{"compound": "Cr3FeS4", "space_group": "I-42m, tetragonal", "method": "MACE-MPA-0 (machine-learned potential)", "formation energy [eV per atom]": -0.37}
{"compound": "ZrPtSSe3", "space_group": "Cm, monoclinic", "method": "RPA@r2SCAN", "formation energy [eV per atom]": -0.96}
{"compound": "Ni4AgCu", "space_group": "Amm2, orthorhombic", "method": "r2SCAN", "formation energy [eV per atom]": 0.21}
{"compound": "CsAcTe2", "space_group": "P63/mmc, hexagonal", "method": "r2SCAN+rVV10", "formation energy [eV per atom]": -1.78}
{"compound": "Ta2IrO6", "space_group": "P-3m1, trigonal", "method": "r2SCAN", "formation energy [eV per atom]": -2.02}
{"compound": "Co2Pd3Ni3", "space_group": "Pm", "method": "PET-OMat-S (machine-learned potential)", "formation energy [eV per atom]": 0.03}
{"compound": "Mg5Pd4Fe", "space_group": "P4/mmm, tetragonal", "method": "PBEsol", "formation energy [eV per atom]": -0.48}
{"compound": "La2Rh2PdGe3", "space_group": "Amm2, orthorhombic", "method": "PBEsol", "formation energy [eV per atom]": -0.96}
{"compound": "NbS2", "space_group": "R3m, rhombohedral", "method": "PET-OMAD-S (machine-learned potential)", "remark": "doubtful: it includes the strain energy of another functional's geometry", "formation energy [eV per atom]": -1.11, "expt.": "NbS2 (phase not stated): formation enthalpy -356 kJ/mol, or -1.23 eV/atom (298.15 K)"}
{"compound": "CuHg2GaS4", "space_group": "Ama2, orthorhombic", "method": "PBEsol", "formation energy [eV per atom]": -0.38}
{"compound": "RhAgCu2", "space_group": "Pmm2, orthorhombic", "method": "WC", "formation energy [eV per atom]": 0.14}
{"compound": "PtAgCuAl", "space_group": "Pmmm, orthorhombic", "method": "SCAN", "remark": "doubtful: it includes the strain energy of another functional's geometry", "formation energy [eV per atom]": -0.46}